DFT results

- orthorhombic palladium tetrafluoride (100) covered by face-centered cubic aluminum(111): r²SCAN+rVV10 with HSE06 band edges (remark: this method failed a lab check: a barrier's change between two metals on one substrate) Schottky barrier height for electrons 1.25 eV, Schottky barrier height for holes 1.71 eV